Simulation summary

At the DFT (PBEsol) level, Li2Sr2CTe [Pmn21, no. 31] shows a theoretical smallest direct gap of 0.594 eV. According to DFT (PBEsol), a (11-20)-oriented surface of delta-tungsten mononitride [P-6m2, no. 187] (10.0 Å film) has a density of states within about 0.2 eV of the Fermi level of 0.440 states/eV per atom. According to DFT (r2SCAN), Pt3Se4Te2 [P3m1, no. 156] (remark: doubtful: it includes the strain energy of another functional's geometry) has a formation energy of -0.40 eV/atom. According to hybrid DFT (HSE06), a (110)-oriented surface of calcium hexaboride [Pm-3m, no. 221] (14.6 Å film) has a work function of 5.02 eV. Experiment gives CaB6 (Pm-3m) a work function of 2.86 eV (thermionic emission). According to DFT (PBE), a neutral W-on-Mo antisite in WMoSeTe3 [P3m1] (24-atom cell, from the pure elements) (remark: doubtful: it includes the strain energy of another functional's geometry) has a formation energy of 0.39 eV. According to DFT (PBE), In3PAs2 [P3m1, no. 156] has a formation energy of -0.25 eV/atom. At the AM05 level, the (110) surface of RuIrGeSi [P4mm] (6.2 Å film) shows a density of states within about 0.2 eV of the Fermi level of 0.611 states/eV per atom. At the MACE-MPA-0 (machine-learned potential) level, KInGa2 [Fm-3m, no. 225] shows a volume of 25.1 Å³/atom. At the DFT (r2SCAN) level, a (100)-oriented surface of TaWN2 [Pmn21, no. 31] (9.2 Å film) shows a work function of 3.74 eV. According to PET-MAD-S 1.6 (machine-learned potential), neutral W on the Nb site (W_Nb) (site 1 of 2) in Nb2W2SSe7 [P3m1, no. 156] (48-atom cell, from the pure elements) (remark: doubtful: it includes the strain energy of another functional's geometry) has a formation energy of 0.89 eV. At the DFT-LDA level, a (110)-oriented surface of B1 zirconium nitride (8.0 Å film) (remark: doubtful: it includes the strain energy of another functional's geometry) shows a surface energy of 3.17 J/m2. According to DFT (PBEsol), neutral Ag on the Al site (Ag_Al) (next to 2 Ag and 10 Al) in AgAl6 [C2/m, no. 12] (28-atom cell, Al-rich) has a formation energy of -0.11 eV. According to BLYP, a (10-10)-oriented surface of VNbC2 [R-3m, no. 166] (4.4 Å film) (remark: doubtful: it includes the strain energy of another functional's geometry) has a surface energy of 2.82 J/m2. At the DFT (r2SCAN) level, the (010) surface of Hf2Ti2NbN5 [Imm2] (8.8 Å film) (remark: doubtful) shows a density of states within about 0.2 eV of the Fermi level of 0.357 states/eV per atom. According to LAK, a (110) surface slab of aluminum arsenide (about 8 Å thick) has an ionization potential of 5.63 eV. According to rev-vdW-DF2, the neutral Si vacancy (V_Si) (next to 5 Si, 3 Ta and 2 W) in TaW2Si6 [C2/m, no. 12] (27-atom cell, from the pure elements) (remark: doubtful: it includes the strain energy of another functional's geometry) has a formation energy of 2.72 eV. According to BLYP, Bi on the Sn site (Bi_Sn) (next to 4 Ge) in Sn2PbSiGe4 [Pm, no. 6] (12.5% Bi) has a density of states within about 0.4 eV of the Fermi level of 0.217 states/eV per atom. According to r²SCAN+D3(BJ)-ATM, Ta5NbO15 [P1, no. 1] has an electron effective mass of 2.75 m_e. At the LAK level, Sn on the Al site (Sn_Al) in chalcopyrite silver aluminum telluride (25% Sn) (remark: doubtful) shows a theoretical widest gap near the Fermi level of 0.485 eV. In the lab, undoped AgAlTe2 (chalcopyrite, I-42d) shows a band gap of 2.27 eV (300 K). At the DFT-LDA level, a (010)-oriented surface of Rb2Cs2Se3S3 [Cm, no. 8] (8.0 Å film) (remark: doubtful: it includes the strain energy of another functional's geometry) shows a surface energy of 0.28 J/m2. At the PET-OMat-S (machine-learned potential) level, a (010)-oriented surface of NiCu2 [Immm, no. 71] (7.0 Å film) shows a surface energy of 1.90 J/m2. According to DFT (PBEsol), a (010)-oriented surface of TiGeSi [C2/c, no. 15] (8.4 Å film) has a mean distance to the nearest neighbour of 2.539 Å, a distance between the film's outermost nuclei of 7.375 Å and a shortest distance between two atoms of 2.520 Å. According to PET-MAD-S 1.6 (machine-learned potential), the neutral Zn vacancy (V_Zn) in SnZnSeTe [R3m, no. 160] (28-atom cell, from the pure elements) (remark: doubtful: it includes the strain energy of another functional's geometry) has a formation energy of 1.14 eV. According to DFT (PBE), a (100) film of CsNa2BO3 (about 9 Å thick, with Se for the outermost O) has an ionization potential of 3.30 eV.